Computed values

r2SCAN+rVV10 gives a Ne interstitial defect (Ne(i)) in HgBiAs (P3m1) a volume that one added Ne atom takes up of 78.1 Å³ and a change of the cell's net moment with one Ne atom added of 0.00 μB. r2SCAN gives a Ne interstitial defect (Ne(i)) in Co8Ga (I4/mmm) a volume that one added Ne atom takes up of 19.4 Å³ and a change of the cell's net moment with one Ne atom added of 1.03 μB. r2SCAN gives interstitial Ne in Co8Ni3 (C2/m) a volume that one added Ne atom takes up of 19.0 Å³ and a change of the cell's net moment with one Ne atom added of 0.95 μB. r2SCAN gives interstitial Ne in MnNi5 (Cmmm) a volume that one added Ne atom takes up of 22.3 Å³ and a change of the cell's net moment with one Ne atom added of 1.16 μB. r2SCAN gives a Ne interstitial defect (Ne(i)) in Mo3C2 (R-3c) a volume that one added Ne atom takes up of 9.7 Å³ and a change of the cell's net moment with one Ne atom added of 0.00 μB. r2SCAN predicts that a Ne interstitial defect (Ne(i)) in MnP-type palladium monogermanide has a volume that one added Ne atom takes up of 21.9 Å³ and a change of the cell's net moment with one Ne atom added of 0.00 μB.